DFT results

[rVV10] Fe2SSe (P21/m), sheet, 1 layer (remark: doubtful): energy of cleavage = 0.5 J/m^2
[GGA-PBEsol] Ru3Co (C2/m, monoclinic), (0 0 1) facet, 13.7 Å film: magnetization M = 0.2 Bohr magnetons per atom
[GGA-PBEsol] FeCoB (Fmmm, orthorhombic), (1 1 0) facet, 3.6 Å film: vacuum work function = 4.5 eV
[r²SCAN] YSc2N3 (P-3m1), (10-10) surface, 11.3 Å film: vacuum work function = 3.6 eV
[PBE+D3(BJ)] Bi2Te3 (R-3m), sheet, 3 layers: energy of cleavage = 0.5 J/m^2
[GGA-PBEsol] PtCu3 (C2/m, monoclinic), (0 1 0) facet, 8.1 Å film: mean NN distance = 2.500 Å, geometric slab thickness excluding atomic radii = 6.644 Å, shortest interatomic distance = 2.469 Å
[MS2] In3As2Sb (P3m1, trigonal): calculated Eg = 0.0 eV
[revPBE] Ir, (1 1 0) facet, 8.2 Å film (remark: doubtful: it includes the strain energy of another functional's geometry): γ_surf = 2.7 J/m^2